splitting of adsorbed NH into hydrogen and nitrogen adatoms on the aluminum-terminated (110) face of gamma-phase TiAl; RPBE//rev-vdW-DF2 (remark: not checked against measurements); energy of reaction with all species adsorbed separately: -0.61 eV
reaction between adsorbed NH$_3$ and one chlorine adatom giving surface-bound NH$_2$ and HCl on the Si-terminated (011) face of MnP-structured RhSi (axes chosen so that b < a < c); r2SCAN+rVV10//rev-vdW-DF2 (remark: not checked against measurements); energy of reaction with all species adsorbed separately: 1.41 eV
I loss from SiBr$_2$I* to give SiBr$_2$* and I* on the Si-terminated (10$\bar{1}$1) facet of hexagonal-phase MoSi$_2$; rev-vdW-DF2 (remark: not checked against measurements; the surface itself rearranges); energy of reaction with all species adsorbed separately: -0.83 eV
reaction Al(N(CH3)2)(Cp)* → Al(N(CH3)2)* + (Cp)* on Al-terminated θ-CuAl2(001); RPBE//rev-vdW-DF2 (remark: this method puts whole depositions too far uphill); energy of reaction with all species adsorbed separately: 0.21 eV